Calculated properties

Q: What does r²SCAN+rVV10 give for Ni3CuGeSi3 (Pm)?
A: The ΔH_f is -0.27 eV atom⁻¹.

Q: What does r2SCAN give for MgNpRuO6 (P21)?
A: The ΔH_f is -2.39 eV atom⁻¹.

Task: estimate the r²SCAN+U result for SrGdMnCrO6 (P2_1).
Answer: ΔH_f -2.85 eV atom⁻¹

Task: estimate the r²SCAN+U result for Ni3GeO5 (R-3m).
Answer: ΔH_f -1.51 eV atom⁻¹